Mg2Fe2Re2O9 in P-3c1 / hybrid DFT (HSE06) / calculated band gap 1.84 eV
HgAs4 in P21/c, no. 14 / r2SCAN+rVV10 / shear modulus 11 GPa / Young's modulus 31 GPa
Al3O3N in R-3m, no. 166 / diffusion Monte Carlo on cohesion (with LDA's fixed nodes, against r2SCAN) / correction by diffusion Monte Carlo to the cohesive energy -0.01 eV per atom
Mg2IrO4 in Imma, no spin / DFT (r2SCAN) / energy of formation -2.01 eV per atom
CuFeO2 (cuprous ferrite) in Pna21, no. 33 / r2SCAN+U / shear modulus 22 GPa / Young's modulus 63 GPa
MnCoRhSb (331) surface in F-43m, no. 216 / DFT (r2SCAN) / surface energy 1.48 J/m²
Cs8AuIn8Ga3 in R-3c, no. 167 / r2SCAN+rVV10 / net moment 0.00 μB per atom
SrSiN2 in I-42d / derived from VASP (r2SCAN) and from the RPA on formation and cohesion (on r2SCAN's orbitals) / disagreement between the RPA's formation energy and the functional's 0.07 eV per atom
Cu3Fe2W2O12 in Pn-3, no. 201 / r2SCAN+U / bulk modulus 214 GPa
Ta21Os8C18 in P-1, no. 2, treated as non-magnetic / DFT (r2SCAN) / energy of formation -0.53 eV per atom
NaTlIn4 in Immm / DFT (r2SCAN) / net moment 0.00 μB per atom
VCo3Pd2 in C2/m, no. 12 / DFT (r2SCAN) / bulk modulus 182 GPa
Pa2Sn4O9 in I4/m, no. 87 / DFT (r2SCAN) / energy of formation -2.49 eV per atom
LiVPO4 in Pnma, no. 62, double counting: following, bands: r2scan, kelvin: 600 / r2SCAN+DMFT at 600 K, paramagnetic / gap of the paramagnet by DMFT 4.5 eV / paramagnet's largest lasting local moment along one axis by DMFT 3.00 μB / largest instantaneous local moment along one axis by DMFT 3.01 μB
Mg3In4Te9 (001) surface in C2, no. 5 / r2SCAN+rVV10 / surface energy 0.48 J/m²
BaCoGaN2 in R-3m, no. 166 / DFT (r2SCAN) / density 5.37 g/cm³ / energy above competing phases 295 meV/atom / cohesive energy 4.13 eV/atom / states at Fermi level 0.28 per eV per atom